Computed values

When Ti(CH3)Cl3* → Ti(CH3)Cl2* + Cl* on Al3Ti(110), Al-terminated, 3.6 CH3CH(CH2)CH3 nm⁻² precoverage (periodic surface cell of 1.4 square nanometres) is calculated with rev-vdW-DF2 (remark: the barrier may be too high, as the path starts above the reactants' lowest state; DFT didn't follow the whole path), the breaking Ti-Cl bond distance at the TS is 2.30 angstrom, the transition-state imaginary-mode wavenumber with immobile slab atoms, sign dropped is 8 cm⁻¹ and the ΔZPE‡ (forward) is -0.01 eV.